TlSe-type InGaTe2 in I4/mcm
functional: r2SCAN+rVV10
V/N: 29.8 Å3/atom

RaHfBr6 in R-3
functional: r2SCAN+rVV10
ρ: 5.86 g/cm^3
energy relative to competing phases: -1 meV/atom
E$_{coh}$ per atom: 4.08 eV per atom

double perovskite O$_6$ScSr$_2$Ta in P2$_1$/c, no. 14
functional: r²SCAN
ρ: 6.30 g/cm^3
energy relative to competing phases: -76 meV/atom
E$_{coh}$ per atom: 6.76 eV per atom

Be$_5$Rh$_3$Si in Amm2, no. 38
functional: r²SCAN
E$_f$: -0.41 eV per atom

Fe$_2$Ge$_2$La$_2$N in C2/m, no. 12
functional: r²SCAN
V/N: 19.0 Å3/atom

Ba$_2$Fe$_6$O$_{11}$ in R3, no. 146, element: O
functional: r2SCAN+U
calculated electronic band gap with the voids filled by O atoms: 0.00 eV

ordered Cd$_{0.5}$Zn$_{0.5}$As$_2$ in F222, no. 22
functional: r²SCAN
E$_f$: -0.15 eV per atom

PtHf2O6 in Pnnm
functional: r²SCAN
V/N: 14.2 Å3/atom

BaIN$_2$V in C222$_1$, no. 20
functional: r2SCAN+rVV10
ρ: 5.08 g/cm^3
E$_{coh}$ per atom: 5.01 eV per atom

O$_3$PbPd in Fd-3m, no. 227
functional: GGA-PBEsol
ρ: 8.97 g/cm^3
density of states at the Fermi level: 0.56 per eV per atom

Rb4YCr2F12 in I41md
functional: r2SCAN+U
V/N: 16.7 Å3/atom

harmunite (CaFe$_2$O$_4$)
functional: r²SCAN
V/N: 10.6 Å3/atom

double perovskite BiCs$_2$F$_6$K
functional: GGA-PBE
calculated band gap: 4.94 eV

CaAuSi in Imm2
functional: r²SCAN
ρ: 7.33 g/cm^3
energy relative to competing phases: -9 meV/atom
E$_{coh}$ per atom: 4.14 eV per atom
density of states at the Fermi level: 0.29 per eV per atom

OPrS in Cmce, no. 64
functional: GGA-PBE
remark: 4f moments left out
magnetic moment: 0.00 μ_B/atom

Mn3Cr2O6 in C2/m
functional: r2SCAN+U
V/N: 10.8 Å3/atom